Calculated properties

DFT-HSE06 run on Mg₂SSe (P-4m2, no. 115), -3% uniaxial deformation along [100], cell otherwise fixed (remark: doubtful) finished: directionally averaged hole effective mass (harmonic mean) = 0.604 m0
MS2 run on Al₄C₂SSe (I-4, no. 82) finished: directionally averaged hole effective mass (harmonic mean) = 0.467 m0
DFT-r2SCAN run on NaLuCo4O8 (F-43m) (remark: doubtful) finished: directionally averaged hole effective mass (harmonic mean) = 6.067 m0
DFT-PBEsol run on CuLuO₃ (Pbcm, no. 57), +0.75% shear, axes [010] and [001] finished: directionally averaged hole effective mass (harmonic mean) = 1.108 m0, median of the optical transition energies = 2.319 eV, strain energy per atom = 0.142 meV atom⁻¹, τ_shear = 0.480 GPa